Computed values

At the r2SCAN level, substitutional Se on the O site (3-fold site) in Ni4MgO8 (R-3m) (site fraction 1/16) (remark: not the ground state) shows a substitution energy of 1.49 eV.
At the HSE06 level, a neutral In vacancy (site 2 of 2) in Al3In2Sc3N8 (P3m1) (48-atom supercell) shows a calculated gap between the highest occupied and lowest unoccupied levels of 1.013 eV, a net spin magnetic moment per cell of 3 μB and a maximum spin magnetic moment on a single atom of 0.639 μB.
At the r2SCAN+SOC level, WIr2Ga (P4/mmm) (remark: doubtful: it includes the strain energy of another functional's geometry) shows an E_f of -0.37 eV/atom.
According to vdW-DF3-opt2, arsenopyrite-type rhodium diantimonide(001) (thickness t = 6.0 Å) (remark: doubtful: it includes the strain energy of another functional's geometry) has a surface energy per unit area of 0.83 J m⁻².
According to PBEsol, the (100) surface of K2NiF4-type Ca2SiO4 (I4/mmm) (3.6 Å film) has a surface energy per unit area of 1.03 J m⁻².
At the HSE06 level, Nb2W4PtAl (Pm) shows a mean density of states in a window of roughly ±0.4 eV centred on EF of 0.710 states/eV per atom.
At the AM05 level, Cu substituting for Mg in MgZn3SSe3 (Cm) (1 in 4) (remark: doubtful: it includes the strain energy of another functional's geometry) shows a substitution energy of 3.06 eV.
According to PBEsol, K2AgAuZrS4 (C222) has an a-axis lattice constant of 5.872 Å, a lattice constant b of 12.95 Å, a c of 5.954 Å, a ρ_calc of 4.422 g/cc, an average nearest-neighbor distance ⟨dNN⟩ of 2.659 Å and a mean interatomic distance between silver and its 4 nearest neighbouring atoms of 2.547 Å.
According to PET-OMat-S (machine-learned potential), Cu6As2PS7 (Cc) (middle pair) has a pair interaction energy (negative = attractive) of -0.003 eV.
At the PBEsol level, a neutral Y interstitial in Y3RhSi3 (P-1) (28-atom cell, from the pure elements) shows a defect formation enthalpy ΔHf of 3.99 eV.
According to r2SCAN, substitutional Zr on the Sc site in Zn2Ag3Sc (P6_3/mmc) (site fraction 1/6) has a substitution energy of 0.59 eV.
At the HSE06 level, Zn5S4Te(100) (I-4) (thickness t = 17.4 Å) shows a surface energy per unit area of 0.87 J m⁻².